According to ωB97M-V//ωB97X-D3(BJ), dissociative electron capture by gaseous GeF(NH2)3 to form the GeF(NH2)2⁻ anion and neutral NH2 (remark: not checked against measurements) has a thermochemical threshold at 0 K of 1.60 eV. According to PBE0-D3(BJ)//ωB97X-D3(BJ), the gas-phase dissociative electron attachment e⁻ + GaMe2(StBu) → GaMe2⁻ + StBu (remark: not checked against measurements) has a thermochemical threshold at 0 K of 2.67 eV. At the B2GP-PLYP-D3(BJ)//ωB97X-D3(BJ) level, the gas-phase dissociative electron attachment e⁻ + Hf(MeCp)Me(OMe) → HfMe(OMe) + MeCp⁻ (remark: not checked against measurements) shows a thermochemical threshold at 0 K of 2.87 eV. According to CCSD(T)//ωB97X-D3(BJ), the gas-phase dissociative electron attachment e⁻ + SiCl2(PH3) → SiCl2⁻ + PH3 (remark: not checked against measurements) has a thermochemical threshold at 0 K of -0.90 eV. According to r2SCAN-D4//ωB97X-D3(BJ), the electron-impact fragmentation of SnOI gas into the cation SnO⁺ and the atomic anion I⁻ (remark: not checked against measurements) has a thermochemical threshold at 0 K of 7.56 eV. At the ωB97M-V//ωB97X-D3(BJ) level, the gas-phase electron-impact dissociative ionization e + InCl3(NH3) → InCl3⁺ + NH3 + 2e (remark: not checked against measurements) shows a thermochemical threshold at 0 K of 12.25 eV. At the PBE0-D3(BJ)//ωB97X-D3(BJ) level, the gas-phase electron-impact dissociative ionization ZrF4(PH3) + e⁻ → F⁺ + ZrF3(PH3) + 2e⁻ (remark: not checked against measurements) shows a thermochemical threshold at 0 K of 23.95 eV. According to B2GP-PLYP-D3(BJ)//ωB97X-D3(BJ), the gas-phase DEA pathway from GaO(OH) to the fragment anion OH⁻ and its neutral counterpart GaO (remark: not checked against measurements) has a thermochemical threshold at 0 K of 2.24 eV. At the r2SCAN-D4//ωB97X-D3(BJ) level, ion-pair dissociation of gaseous OsS into Os⁺ and S⁻ by electron impact (remark: not checked against measurements; includes a large, rough spin-orbit shift) shows a thermochemical threshold at 0 K of 10.40 eV. According to ωB97M-V//ωB97X-D3(BJ), the gas-phase dissociative ionization e⁻ + n-C6H14 → nBu + C2H5⁺ + 2 e⁻ (parent molecule: hexane) has a thermochemical threshold at 0 K of 11.72 eV. According to ωB97M-V//ωB97X-D3(BJ), the electron-impact fragmentation of SnFBr2 gas into the cation SnFBr⁺ and the atomic anion Br⁻ (remark: not checked against measurements) has a thermochemical threshold at 0 K of 8.08 eV. According to CCSD(T)//ωB97X-D3(BJ), the dissociative attachment process e + CH3CF2CH3 → H⁻ + CH3CF2CH2 in the gas phase (parent molecule: 2,2-difluoropropane) (remark: not checked against measurements) has a thermochemical threshold at 0 K of 3.73 eV. According to B2GP-PLYP-D3(BJ)//ωB97X-D3(BJ), the gas-phase dissociative electron attachment e⁻ + SeHMe → SeMe + H⁻ (remark: not checked against measurements) has a thermochemical threshold at 0 K of 2.56 eV. According to B2GP-PLYP-D3(BJ)//ωB97X-D3(BJ), H atom elimination from RuH2F upon gas-phase electron capture to leave the RuHF⁻ anion (remark: not checked against measurements; a species has a lower, rearranged form) has a thermochemical threshold at 0 K of 0.33 eV. According to ωB97M-V//ωB97X-D3(BJ), the gas-phase electron-impact dissociative ionization SnH3(SiH3) + e⁻ → H⁺ + SnH2(SiH3) + 2e⁻ (remark: not checked against measurements) has a thermochemical threshold at 0 K of 16.59 eV. At the ωB97M-V//ωB97X-D3(BJ) level, the gas-phase dissociative ionization e⁻ + 4-MeOC6H4NH2 → C6H6N (SMILES Nc1cc[c]cc1) + OCH3⁺ (rearranged) + 2 e⁻ (parent molecule: 4-methoxyaniline) shows a thermochemical threshold at 0 K of 11.47 eV. At the ωB97M-V//ωB97X-D3(BJ) level, the gas-phase dissociative ionization e⁻ + InCl2(PH3) → InCl2⁺ + PH3 + 2 e⁻ (remark: not checked against measurements) shows a thermochemical threshold at 0 K of 8.52 eV. At the PBE0-D3(BJ)//ωB97X-D3(BJ) level, the gas-phase dissociative electron attachment e⁻ + TiCl3(NEt2) → TiCl2(NEt2) + Cl⁻ (remark: not checked against measurements) shows a thermochemical threshold at 0 K of 0.60 eV. At the CCSD(T)//ωB97X-D3(BJ) level, dissociative electron capture by gaseous LaBr2(NH2) to form the LaBr2⁻ anion and neutral NH2 (remark: not checked against measurements) shows a thermochemical threshold at 0 K of 2.70 eV. According to r2SCAN-D4//ωB97X-D3(BJ), the gas-phase ion-pair formation e⁻ + i-C3F7OCH3 → (CF3)2CFOCH2⁺ + H⁻ + e⁻ (parent molecule: heptafluoroisopropyl methyl ether) (remark: not checked against measurements) has a thermochemical threshold at 0 K of 11.43 eV. At the PBE0-D3(BJ)//ωB97X-D3(BJ) level, the gas-phase ion-pair formation e⁻ + SiF2(NHtBu) → SiF2⁻ + NHtBu⁺ (rearranged) + e⁻ (remark: not checked against measurements) shows a thermochemical threshold at 0 K of 6.92 eV. At the B2GP-PLYP-D3(BJ)//ωB97X-D3(BJ) level, the dissociative attachment process e + ZrH3(SH) → H⁻ + ZrH2(SH) in the gas phase (remark: not checked against measurements) shows a thermochemical threshold at 0 K of 2.47 eV. According to PBE0-D3(BJ)//ωB97X-D3(BJ), the gas-phase dissociative electron attachment e⁻ + GaHMeCl → GaHCl⁻ + CH3 (remark: not checked against measurements) has a thermochemical threshold at 0 K of 1.22 eV. According to ωB97M-V//ωB97X-D3(BJ), the dissociative attachment process e + TaCl5(C2H4) → Cl⁻ + TaCl4(C2H4) in the gas phase (remark: not checked against measurements) has a thermochemical threshold at 0 K of -0.19 eV.